DFT results

CuInO3 (R3m), F substituting for O (site 3 of 3), 1 in 21 | SevenNet-l3i5 (machine-learned potential) | substitutional energy: -1.7 eV
PbSnS3 (Pnma), Al substituting for Sn, 1 in 8 | optPBE-vdW (remark: doubtful: it includes the strain energy of another functional's geometry) | substitutional energy: -0.9 eV
Fe7Co2 (P-3m1), Au substituting for Fe (next to 4 Co and 4 Fe), 1 in 28 | optPBE-vdW (remark: doubtful: it includes the strain energy of another functional's geometry) | substitutional energy: 1.0 eV
In3Se4 (R-3m), Sb substituting for In (6-fold site), 1 in 12 | rMS-RPBEl (remark: doubtful: it includes the strain energy of another functional's geometry) | substitutional energy: 1.0 eV
Hf<sub>3</sub>C<sub>2</sub>Si (P6<sub>3</sub>/mmc), niobium substitutional on hafnium (3-fold site), 1/18 substitution | DFT-r2SCAN | substitutional energy: 0.6 eV
MnLiO<sub>2</sub> (Fddd), lead substitutional on lithium, 1/8 substitution | BLYP (remark: doubtful: it includes the strain energy of another functional's geometry) | substitutional energy: 5.4 eV
double perovskite TaAlSr<sub>2</sub>O<sub>6</sub>, manganese substitutional on aluminum, 1/4 substitution | DFT-r2SCAN | substitutional energy: 3.6 eV
AgRhCa<sub>2</sub>N (P4/mmm), zirconium substitutional on calcium, 1/12 substitution | DFT-PBEsol | substitutional energy: -0.1 eV
Rh<sub>5</sub>NbSi (P4/mmm), gold substitutional on rhodium (11-fold site), 1/20 substitution | r²SCAN+SOC (remark: doubtful: it includes the strain energy of another functional's geometry) | substitutional energy: 0.5 eV
CuBS2 (I-42d), Te substituting for B, 1 in 8 | MACE-MPA-0 (machine-learned potential) | substitutional energy: 3.0 eV
rock-salt MgSe (Fm-3m), Te substituting for Mg, 1 in 27 | AM05 (remark: doubtful: it includes the strain energy of another functional's geometry) | substitutional energy: 4.6 eV
MoNb<sub>2</sub>TaC<sub>2</sub> (P3m1), nitrogen substitutional on carbon (next to 6 Nb), 1/8 substitution | DFT-r2SCAN | substitutional energy: -1.0 eV
In<sub>3</sub>Pt<sub>2</sub> (P-3m1), antimony substitutional on indium (6-fold site), 1/18 substitution | PET-OMat-S (machine-learned potential) | substitutional energy: 0.7 eV
ordered CaGa<sub>0.5</sub>Al<sub>0.5</sub> (Cmcm), indium substitutional on gallium, 1/8 substitution | DFT-HSE06 (remark: doubtful: it includes the strain energy of another functional's geometry) | substitutional energy: 0.1 eV
PdSrP (I4<sub>1</sub>md), oxygen substitutional on phosphorus, 1/10 substitution | SevenNet-0 (machine-learned potential) | substitutional energy: 0.1 eV
M-TaYO<sub>4</sub>, vanadium substitutional on tantalum, 1/4 substitution | DFT-HSE06 (remark: doubtful: two programs disagree under PBEsol) | substitutional energy: 2.0 eV